Calculated properties

1. reaction Ru(cymene)(tmm)* + O* → Ru(cymene)* + CH2C(CH2)CH2O* on Ru(0001), cymene: p-cymene, tmm: trimethylenemethane: optB88-vdW//rev-vdW-DF2 (remark: the same calculation in rev-vdW-DF2 missed its lab check; the path may rise further; only an estimate, as no saddle converged) transition-state energy relative to the separately adsorbed reactants 1.02 eV